Task: estimate the RPBE//rev-vdW-DF2 result for HI* + * → H* + I* on Si/Ti-terminated Ti₅Si₃(0001), with * a surface site (remark: not checked against measurements; the program warned about an electronic state).
Answer: surface reaction energy ΔE, each adsorbate in its own cell -3.30 eV

Task: estimate the optB88-vdW//rev-vdW-DF2 result for the reaction Al(CH3CH(CH2)CH3)* → Al* + CH3CH(CH2)CH3* on Al/Cu-terminated η2-CuAl(001) (axes b < c < a) (remark: this method puts whole depositions too far uphill).
Answer: surface reaction energy ΔE, each adsorbate in its own cell -0.28 eV

Q: What does rev-vdW-DF2 give for the reaction H2O* + O* → 2 OH* on Rh(211) precovered with 7.5 O per nm² (1.07 nm² cell) (remark: not checked against measurements)?
A: The surface reaction energy ΔE, each adsorbate in its own cell is -0.72 eV.

Q: What does rev-vdW-DF2 give for SiCH₃* dissociation to CH₃* + Si* at the (111) surface of platinum (remark: not checked against measurements)?
A: The surface reaction energy ΔE, each adsorbate in its own cell is 0.67 eV.

Q: What does r2SCAN+rVV10 give for the etch step (*Ge)2(*SiF)SiF + F(g) → Si-F-Si, with the radical bridging the two atoms whose bond has parted (F• breaking the Si-Si dimer bond; Ge in place of two of the site's Si neighbours) on Si(100) 2×1 with both atoms of every dimer bearing one F (1.18 nm² cell) (remark: not checked against measurements; the product isn't quite the equation's)?
A: The ΔE_rxn (separated reactants → product, most favourable site found) is -4.08 eV.

Q: What does r2SCAN+rVV10//rev-vdW-DF2 give for CH₃CH₂OH* → CH₃CH₂O* + H* on Ru(0001) precovered with 11.8 F/nm² (1.02 nm² cell) (remark: not checked against measurements)?
A: The surface reaction energy ΔE, each adsorbate in its own cell is 0.94 eV.

Q: What does rev-vdW-DF2//r2SCAN+rVV10 give for the reaction GaCl3(g) + NH2* → NH(GaCl2)* + HCl(g) (exchange with a surface group; the two bonds swap partners) at a surface Ga atom on otherwise bare GaN(101̄0) (a neighbouring N bears H, 1.32 nm² cell) (remark: not checked against measurements; other bonds change too)?
A: The reaction energy after desorption of the gaseous product, relative to the separated reactants is -0.75 eV.

Task: estimate the RPBE//rev-vdW-DF2 result for the elementary step CH₂CHCH₂* → CH₂CHCH* + H* on the Al/Cu-terminated θ-CuAl₂(101) surface (remark: not checked against measurements; the surface itself rearranges).
Answer: surface reaction energy ΔE, each adsorbate in its own cell 0.34 eV

Q: What does rev-vdW-DF2 give for the reaction Zr(MeCp)2(CH3)* → Zr(MeCp)(CH3)* + (MeCp)* on Al-terminated D023-ZrAl3(110) (remark: this method puts whole depositions too far uphill)?
A: The surface reaction energy ΔE, each adsorbate in its own cell is -0.37 eV.

Task: estimate the rev-vdW-DF2 result for the elementary step SiH₃Cl* → SiH₃* + Cl* on CoSi₂(111) (Si termination) with CO pre-adsorbed at 3.6 per nm² (1.12 nm² cell) (remark: not checked against measurements).
Answer: surface reaction energy ΔE, each adsorbate in its own cell -0.41 eV

Q: What does optB88-vdW//rev-vdW-DF2 give for Si₂H₆* → SiH₃SiH₂* + H* on Mo(321) precovered with 10.8 F/nm² (1.11 nm² cell) (remark: not checked against measurements; an adsorbate has partly split; an adsorbed state may be short-lived; it may split as it lands)?
A: The surface reaction energy ΔE, each adsorbate in its own cell is -0.09 eV.

Q: What does RPBE//rev-vdW-DF2 give for SiHCl₃(ads) → SiHCl₂(ads) + Cl(ads) on Mo₃Si(110) (Si termination, Br precoverage 7.4 nm⁻²) (1.35 nm² cell) (remark: not checked against measurements; an adsorbed state may be short-lived)?
A: The surface reaction energy ΔE, each adsorbate in its own cell is 3.12 eV.